DFT results

- gas-phase reaction GaCl2(OMe) → GaCl(OMe) + Cl: a collision-limit estimate on r2SCAN-D4//PBE0-D3(BJ) (remark: not checked against measurements) log10 of an upper bound on the high-pressure rate constant in s⁻¹ (200 °C) -27.3, log10 of an upper bound on the high-pressure rate constant in s⁻¹ (300 °C) -19.6, log10 of an upper bound on the high-pressure rate constant in s⁻¹ (400 °C) -14.1